Calculated properties

DFT-HSE06 run on Pt₄TiSSe₉ [P3m1] finished: computed band-gap energy = 0.0 eV
DFT-r2SCAN run on MnCuS₂ [R3̄m], constrained to the MnPdS₂ lattice (remark: doubtful: it relaxed to a cell whose proportions differ from the given one's by over 8%) finished: computed band-gap energy = 0.0 eV
DFT-HSE06 run on SrYMg₄Pt₂ [Amm2], under uniaxial strain of -1% in the [100] direction finished: computed band-gap energy = 0.0 eV
DFT-r2SCAN run on PbOsF₆ [R3̄] finished: computed band-gap energy = 0.4 eV
DFT-HSE06 run on Pt₂Ni₂AgRu₃ [I4mm], constrained to the Pt₂Ni₂CuRu₃ lattice finished: computed band-gap energy = 0.0 eV
optB88-vdW run on Ti4AuIn3 [P4/mmm] finished: computed band-gap energy = 0.0 eV
DFT-r2SCAN run on In5AlGa2PAs7 [Pm], -4.5% biaxial strain in the (100) plane, other dimensions held finished: computed band-gap energy = 0.8 eV
DFT-HSE06 run on LaYbSe₂S [Cmc2₁], ε = +2.25% along [010], all other strain components zero (remark: 4f levels left out) finished: computed band-gap energy = 1.3 eV